DFT results

amorphous In-Zn oxide (In:Zn = 2:1), O atom (neighbours Zn at 1.92 Å (which has 4 O), In at 2.07 Å (6 O), In at 2.09 Å (5 O)), defect-free, quenched sample 4 by HSE06 ΔSCF on r2SCAN geometries (remark: not checked against measurements; a learned potential made the glass) => O 1s core-level binding energy shift relative to the O average in the defect-free film -0.60 eV
amorphous In-Zn-O with In:Zn = 1:5, O atom (neighbours Zn at 1.93 Å (which has 4 O), Zn at 1.96 Å (4 O), Zn at 2.00 Å (4 O), In at 2.15 Å (5 O)), pristine structure from quench run 3 by HSE06 ΔSCF on r2SCAN geometries (remark: not checked against measurements; a learned potential made the glass) => O 1s core-level binding energy shift relative to the O average in the defect-free film -0.07 eV